Compound; Method; Remark; Thermochemical reaction threshold ΔE(0 K) [eV]
gas-phase dissociative electron attachment e⁻ + AlCpCl2 → AlCl2 + Cp⁻; r2SCAN-D4//ωB97X-D3(BJ); not checked against measurements; 1.55
GeCl3⁺ + NiPr2 + 2e⁻ channel in electron ionization of gas-phase GeCl3(NiPr2); B2GP-PLYP-D3(BJ)//ωB97X-D3(BJ); not checked against measurements; 11.60
gas-phase dissociative ionization e⁻ + Si(vinyl)2 → Si(vinyl) + C2H3⁺ + 2 e⁻; B2GP-PLYP-D3(BJ)//ωB97X-D3(BJ); not checked against measurements; 12.24
the gas-phase dissociative ionization e⁻ + SeCl(NHMe) → SeCl⁺ + NHMe + 2 e⁻; r2SCAN-D4//ωB97X-D3(BJ); not checked against measurements; 11.60
the gas-phase dissociative ionization e⁻ + W(CO)4(NH3) → W(CO)3(NH3)⁺ + CO + 2 e⁻; B2GP-PLYP-D3(BJ)//ωB97X-D3(BJ); not checked against measurements; 9.29
gas-phase ion-pair formation e⁻ + MoCpCl(CO)2 → MoCl(CO)2⁺ + Cp⁻ + e⁻; PBE0-D3(BJ)//ωB97X-D3(BJ); "not checked against measurements; a ground state's spin is unsure"; 10.10
electron-impact ion-pair formation from gas-phase SiCl3(NiPr2) yielding SiCl3⁻ and rearranged NiPr2⁺; r2SCAN-D4//ωB97X-D3(BJ); not checked against measurements; 6.27
non-resonant production of the C⁺/Br⁻ ion pair by electron impact on gaseous CBr; r2SCAN-D4//ωB97X-D3(BJ); not checked against measurements; 11.93